At the PBE+U level, CsAu3O2 in P-3m1 (remark: without LO-TO splitting) shows a highest-frequency Γ mode without LO–TO splitting of 509 1/cm.

According to GGA-PBEsol, tetragonal ordered ZnS$_{0.5}$Se$_{0.5}$ in P$\bar{4}$m2, tetragonal (-1.5% biaxial strain in the (100) plane) has an E$_{strain}$ of 4.111 meV per atom and a mean biaxial stress (tension positive) of -2.006 GPa.

At the rigid-ion Morse (force field) level, orthorhombic ordered Zr$_{0.75}$Ti$_{0.25}$O$_2$ in Amm2, orthorhombic (remark: doubtful) shows a volume of 10.8 A^3/atom.

At the r²SCAN+D3(BJ) level, orthorhombic ordered Mg$_{0.5}$Zn$_{0.5}$O in Pmc2$_1$, orthorhombic shows a lowest q = 0 optical phonon frequency ν$_{opt}$ (minus sign if imaginary) of 98.41 1/cm.